Simulation summary

The etch step *Ir + *OH + HF(g) → *Ir-F + H2O(g) (HF turning OH into H2O; once the site has reacted with 1 HF) on clean IrO₂(110) surface (1.20 nm² cell) was studied in r²SCAN+rVV10 (remark: the saddle covers only part of the step), where its Ir-F distance at the transition state (a bond that the reaction forms) equals 1.99 Å, its O-H distance at the transition state (a bond that the reaction forms) equals 1.01 Å, its F-H distance at the transition state (a bond that the reaction breaks) equals 1.71 Å, its O-Ir distance at the transition state (a bond that the reaction breaks, shorter of two) equals 2.20 Å, its O-Ir distance at the transition state (a bond that the reaction breaks, longer of two) equals 2.20 Å and its lower bound on the transition state's imaginary frequency equals 109 cm-1.